formula, system, theory, remark, ¹⁷O C_Q [MHz], electric field gradient asymmetry parameter
underdense amorphous InGaZnO4 of density 5.53 g/cm³, "O atom (bonded to 1 In and 2 Ga; 3.00 Å from the defect) at interstitial H (charge -1; as H on metal; nearest metals Zn at 1.6 Å, Zn at 1.7 Å, Zn at 2.9 Å, Zn at 3.1 Å and In at 3.3 Å)", r2SCAN, such values missed their lab check; a learned potential made the glass; usually not the lowest form at this charge, 6.13, 0.32